Calculated properties

- Mg4PdAg2 in R-3m: rev-vdW-DF2 density of states within about 0.4 eV of the Fermi energy 0.329 states/eV per atom
- Zn2HfGeO6 in R3: HSE06 formation energy referenced to the R-3 phases of ZnGeO<sub>3</sub> and ZnHfO<sub>3</sub> 32.42 meV atom⁻¹
- antifluorite lithium oxide(311), 5.5 Å film: PBEsol surface energy 1.5 J/m^2
- MoNCl<sub>3</sub> (molybdenum nitride trichloride) in P-1, neutral Cl vacancy (VCl) (site 4 of 6), 40-atom cell: rVV10 total spin magnetic moment of the cell 1 μB
- Y<sub>3</sub>CuAl<sub>5</sub>, (10-10) film, about 12 Å thick (on the ordered crystal's own axes), with Lu for the outermost Y: PBEsol density of states within about 0.2 eV of the Fermi energy 0.474 states/eV per atom
- Zn<sub>3</sub>SbI<sub>3</sub> in Pm, Sb-site Bi (BiSb), 1 in 4: HSE06 calculated largest spacing between adjacent energy levels near the Fermi level 1.628 eV, calculated energy separation between the highest filled and lowest empty states 1.628 eV
- LiTaCoGa in F-43m: MACE-MPA-0 (machine-learned potential) formation energy per atom -0.3 eV atom⁻¹
- chalcopyrite cadmium tin arsenide, Sn-site Sb (SbSn), 1 in 8: r2SCAN average bond length at the dopant site (4 nearest neighbors) 2.685 Å
- BiInO3 in Pnma, (001) surface, 8.4 Å film: r²SCAN+rVV10 calculated band gap 2.7 eV
- Ca<sub>2</sub>RuZn<sub>6</sub> in P-3m1: HISS calculated band gap 0.0 eV
- CsCaInBr<sub>6</sub>(11-20) in P312, 14.4 Å film: PBEsol valence band maximum below the vacuum level 6.7 eV
- CoAgCu<sub>2</sub>(11-20) in R3m, 3.9 Å film: r2SCAN net magnetic moment μ 0.5 μ_B/atom
- BaLaCuS<sub>2</sub>Se in Cmcm, neutral S self-interstitial (S<sub>i</sub>), 36-atom cell: LDA calculated largest spacing between adjacent energy levels near the Fermi level 1.273 eV, calculated energy separation between the highest filled and lowest empty states 1.273 eV
- HfZrTaS<sub>6</sub>, S-site P (PS) (next to 1 Hf and 2 Zr) in a sheet, 1 in 18: BEEF-vdW substitution energy E<sub>sub</sub> 1.8 eV
- Hf<sub>2</sub>Se<sub>3</sub>Te in Cm, neutral Se vacancy (VSe) (site 2 of 6), 36-atom cell: r²SCAN+D3(BJ) average outward breathing displacement of the defect's nearest neighbours 0.397 Å, maximum change in position of a host atom 0.404 Å
- V4Mo3 in R-3m, Mn substituting for V (site 1 of 2), 1 in 16: LDA density of states within about 0.4 eV of the Fermi energy 0.819 states/eV per atom
- CsHgAlF<sub>6</sub> in P312, neutral F self-interstitial (F<sub>i</sub>), 27-atom cell, from the pure elements: LDA (remark: doubtful: it includes the strain energy of another functional's geometry) formation energy E<sub>f</sub> 0.0 eV
- zircon lutetium orthovanadate, O-site P (P<sub>O</sub>), 12.5% P: vdW-DF-cx total spin magnetic moment of the cell 1 μB, largest single-site spin moment (m<sub>max</sub>) 0.669 μB
- Y<sub>6</sub>Ge<sub>2</sub>Se<sub>3</sub>S in P-1, neutral Y vacancy (VY) (next to 3 Ge and 3 Se), 36-atom cell, from the pure elements: LDA (remark: doubtful: it includes the strain energy of another functional's geometry) formation energy E<sub>f</sub> 4.2 eV
- Cs<sub>2</sub>PdBi<sub>2</sub>(010) in Cmcm, 7.6 Å film: PBEsol calculated minimum vertical band gap 0.711 eV
- VMn2Zn in P4/mmm: r2SCAN (remark: doubtful) bulk modulus B 82 GPa
- KB<sub>2</sub>SbO<sub>6</sub> in R-3, Sb-site Mo (MoSb), 1 in 4: r²SCAN+D3(BJ)-ATM substitution energy E<sub>sub</sub> -1.0 eV
- Ag5Al2 in R-3m, (10-11) surface, 12.5 Å film: r2SCAN work function Φ 4.2 eV
- Cd6SSe5 in Cmmm: HSE06 (remark: doubtful: the average over energy may be far from the value at the Fermi level itself, and can even change the other way) density of states within about 0.4 eV of the Fermi energy 0.093 states/eV per atom